Formula, Case, Theory, Perpendicular kinetic energy E_⊥ of Nb at 14.4 fs [eV], Perpendicular kinetic energy E_⊥ of Nb at 26.64 fs [eV], Perpendicular kinetic energy E_⊥ of Nb at 43.04 fs [eV], Perpendicular kinetic energy E_⊥ of Nb at 62.16 fs [eV], Perpendicular kinetic energy E_⊥ of Nb at 80.99 fs [eV], Perpendicular kinetic energy E_⊥ of Nb at 108.39 fs [eV]
bare Nb(100), "recoil ejection of Nb from the surface, kick along the outward normal to the Nb atom, which has 9 Nb-Nb bonds to the surface and is outermost, 0.87 nm² cell at 0 K, one trajectory after a recoil of 7.7 eV", r2SCAN molecular dynamics, 6.94, 5.84, 4.42, 3.13, 2.25, 1.45